{"compound": "monoclinic InAl5As6", "space_group": "C2, No. 5", "method": "r2SCAN meta-GGA", "calculated largest energy gap near the Fermi level [eV]": 1.806, "calculated energy of the lowest unoccupied state relative to the highest occupied state [eV]": 1.806}
{"compound": "tetragonal In6PAs3Sb2", "space_group": "P-4m2, No. 115", "system": "As(Sb)× defect, simulation box of 24 atoms", "method": "r2SCAN meta-GGA", "calculated energy of the lowest unoccupied state relative to the highest occupied state [eV]": 0.000}